the gas-phase formation of Ni(HCOO)Cl and HCl from NiCl2 and HCOOH by protonolysis was studied in ωB97X-D3(BJ), where its distance between the newly bonded Ni and O atoms in the first product equals 1.99 Å, its Mayer bond index for the Ni-O bond formed in the first product equals 1.04, its net atomic charge of Ni in the first product by Hirshfeld partitioning equals 0.48 e, its interatomic distance R(H-Cl) of the newly created bond in the second product equals 1.28 Å and its H-Cl Mayer BO (bond formed, product 2) equals 0.99.
Within ωB97X-V, the reactant complex of the gas-phase protolysis Ni(acac)2 + CH3OH → Ni(CH3O)(acac) + Hacac (triplet; Hacac: acetylacetone (enol), acac: acetylacetonate) is found to have an interatomic distance R(Ni-O) for the bond cleaved during the reaction of 1.97 Å, a MBO of the Ni–O bond that breaks in the reaction of 0.90, an interatomic distance R(H-O) for the bond cleaved during the reaction of 0.97 Å, a MBO of the H–O bond that breaks in the reaction of 0.94, a Ni–O distance (bond formed in the reaction) of 2.12 Å and a Ni–O Mayer BO (bond made in the reaction) of 0.30.
Within ωB97X-D3(BJ), gaseous Ni(acac)⁻ (triplet, anion of: (acetylacetonato)nickel) is found to have a central atom–ligand distance d(Ni–O) of 1.997 Å and an O–Ni–O interatomic angle of 94 °.
the gas-phase oxygen atom transfer reaction Ni(CO)3 + N2O → NiO(CO)3 + N2 was studied in ωB97X-D3(BJ) (remark: a species has a lower, rearranged form), where its distance between the newly bonded Ni and O atoms in the first product equals 1.70 Å, its Mayer bond index for the Ni-O bond formed in the first product equals 1.46 and its net atomic charge of Ni in the first product by Hirshfeld partitioning equals 0.05 e.